With r²SCAN, we obtain for an O atom (bonded to 1 In and 2 Ga; to 1 In, 2 Ga and 1 Zn without the defect; 3.91 Å from the defect) at an O vacancy (charge 0; the missing O was bonded to 2 Ga and 1 Zn; nearest metals Ga at 1.6 Å, Zn at 1.7 Å, Ga at 2.2 Å, Ga at 2.6 Å and In at 3.3 Å) in a-In–Ga–Zn–O with cation ratio In:Ga:Zn = 1:4:1 (remark: such values missed their lab check; a learned potential made the glass) a C_Q(¹⁷O) of 4.87 MHz and a quadrupolar asymmetry parameter ηQ of 0.49.
Calculations on the reaction Si-CH3 + H2S → Si-SH + CH4 of one molecule with one Si-CH3 bond in methyl-terminated OSG (SiCOH) with Me/Si ≈ 0.33 (Si₃₀C₁₀O₅₅H₃₀ cell) (single Si–C bond (1.84 Å) selected for a low-lying transition state, with the Si under attack coordinated by 3 O + 1 C and the leaving C coordinated by 3 H + 1 Si, angles to the bond 111°, 111° and 111°, bare site before the molecule approaches) with r²SCAN+rVV10 (remark: the glass is a bond-switching model) yield a Bader effective charge of the Si being attacked of 3.16 e and a Bader charge on the leaving C atom of -0.71 e.
With transition-state theory with Eckart tunneling on PW6B95-D3(BJ)//ωB97X-D3(BJ), we obtain for the protonolysis reaction Ta(NH₂)₃I₂(g) + NH₃(g) → Ta(NH₂)₄I(g) + HI(g) (remark: the same calculation in ωB97M-V missed its lab check on rates) a log10(k∞/cm³ molecule⁻¹ s⁻¹) at 100 °C of -18.8, a log10(k∞/cm³ molecule⁻¹ s⁻¹) at 200 °C of -17.7, a log10(k∞/cm³ molecule⁻¹ s⁻¹) at 300 °C of -16.9 and a log10(k∞/cm³ molecule⁻¹ s⁻¹) at 400 °C of -16.3.
Calculations on aqueous-phase [CaBr(H₂O)₆]+ (monocapped octahedron, 2S+1 = 1) with ωB97M-V/SMD//B3LYP-D4 with no outer waters yield a partial charge on Ca from IAO population analysis of 1.75 e, an IAO partial charge on coordinated Br of -0.88 e, a mean net charge per inner-sphere water molecule in the intrinsic atomic orbital basis of 0.02 e and a partial charge on the most positive H atom from intrinsic atomic orbital analysis of 0.429 e.
With r²SCAN, we obtain for β-phase Ga₂O₃ (C2/m) at a doping level of 1.6×10²¹ cm⁻³ (Ta substituting for 4.17% of the Ga atoms) (r2SCAN cell dimensions of the dopant-free crystal, periodic neutral dopants on 6-coordinate sites with O ligands, local point group m, spin-orbit effects excluded) (remark: not checked against measurements) a mean energy of the second-lowest majority-spin Ta d level in the conduction band relative to the VBM of 4.77 eV, a bottom of the second-lowest majority-spin Ta d level in the conduction band above the valence band edge of 4.61 eV, a top of the second-lowest majority-spin Ta d level in the conduction band above the valence band edge of 5.00 eV, a fractional occupancy of the second-lowest Ta d-derived level in the conduction band, majority spin of 0.0 % and an on-site Ta contribution to the second-lowest majority-channel Ta d state in the conduction band of 69 %.
Calculations on a single Co adatom on the Cu(111) surface whose outermost layer is one-quarter Pd with RPBE (remark: not checked against measurements; the added element's arrangement is assumed) yield a ΔE_hop, easy direction of 0.099 eV.
Calculations on the Si-H bond of Si(OSiH₃)(SiH₃)₂-H, a model cluster for native silicon oxide, oxidized by aqueous ClO⁻ (explicit solvation by 3 extra waters, 1 molar etchant, oxidation in more than one elementary step) with ωB97M-V/C-PCM//B3LYP-D4 (remark: this method missed its lab check) yield a Gibbs free energy of the reactant complex relative to the separated reactants at 25 °C of 24.4 kJ/mol, a Gibbs free energy of the intermediate (adduct) relative to the separated reactants at 25 °C of 16.9 kJ/mol, a free-energy barrier height of TS2 vs. free reactants (H–O made, Si–H and O–Cl broken), 25 °C of 61.9 kJ/mol and a ΔGPC relative to isolated reactants (T = 25 °C) of -395.2 kJ/mol.
With RPBE//rev-vdW-DF2, we obtain for the reaction N₂H₄* → NH₂NH* + H* on Ir(111) precovered with 1.9 hfac per nm² (1.61 nm² cell, hfac: hexafluoroacetylacetonate) (remark: not checked against measurements) a reaction energy with each species adsorbed separately of -0.12 eV.
With LC-ωPBE-D3(BJ)/SMD//B3LYP-D4, we obtain for the aqueous cleavage of the Si-Si bond of SiH₂-SiH₂ in the ring SiH₂(SiH₂)₅ (a cluster model of amorphous silicon) by F⁻ (3 extra explicit H2O, [etchant] = 1 M, associative pathway) (remark: this method missed its lab check; the change with temperature is unreliable) a log₁₀(k_TST/s⁻¹) per bond (80 °C, [etchant] = 1 M) of -5.8.
Calculations on the etch step (*Ge)(*GeH)(*Si)SiH + H2O2(g) → (*GeH)(*Si)SiH(OH) + *Ge(OH) (H2O2 breaking the Si-Ge back bond) on hydrogen-passivated Si₀.₅Ge₀.₅(100)-2×1 surface with a single H bonded to every dimer atom (reactant geometry at Si: r(Si–H) = 1.49, r(Si–Si) = 2.36, r(Si–Ge) = 2.40 and 2.45 Å, scissile bond 2.40 Å, A_cell = 1.22 nm²) with RPBE//r²SCAN+rVV10 (remark: not checked against measurements; one random arrangement of the alloy) yield a relative energy of the product (separated reactants = 0) of -2.79 eV.
With r²SCAN, we obtain for Te on O's site in monoclinic HfO2 (P21/c) (charge +2, on the O site with 3 Hf at 2.04 to 2.14 Å) a Bader atomic charge at a single O site (distance to defect centre: 2.4 Å) of -1.26 e, a Bader atomic charge at a single Hf site (distance to defect centre: 2.4 Å) of 2.46 e, a Bader atomic charge at a single O site (distance to defect centre: 2.5 Å) of -1.26 e, a Bader atomic charge at a single Hf site (distance to defect centre: 2.5 Å) of 2.53 e, a Bader atomic charge at a single Hf site (distance to defect centre: 2.7 Å) of 2.61 e and a net Bader charge of one oxygen atom located 2.7 Å from the center of the defect, for the lower-valued of 2 kinds of site there of -1.37 e.
With r²SCAN + Kubo-Greenwood on PBEsol geometries, we obtain for a random distribution of Cu on the W sublattice of tungsten (Im3̄m) (c = 6.0/100 per lattice site, no phonons, direction-averaged) (remark: spin-orbit coupling, which is left out, would probably raise it) a ρ_res of 41.4 μΩ cm and a residual electrical resistivity normalized by defect concentration of 6.9 μΩ cm per % of sites.